Computed values

revPBE run on rhombohedral YFeO3 (R3c) finished: calculated lowest direct bandgap = 1.339 eV [expt.: YFeO3 (Pnma): band gap = 2.58 eV]
GW (G0W0 from PBE) run on 4H-SiC, +2% [0001] uniaxial strain finished: calculated lowest direct bandgap = 4.182 eV [expt.: unstrained SiC (3C, F-43m): smallest direct gap = 6.0 eV (298 K)]
PBEsol run on rhombohedral ordered ZnS0.6Se0.4 (R3m), +2% [1-100] uniaxial strain finished: calculated lowest direct bandgap = 1.080 eV
HSE06 run on wurtzite CdO finished: calculated lowest direct bandgap = 0.719 eV [expt.: CdO (Fm-3m): smallest direct gap = 2.28 eV]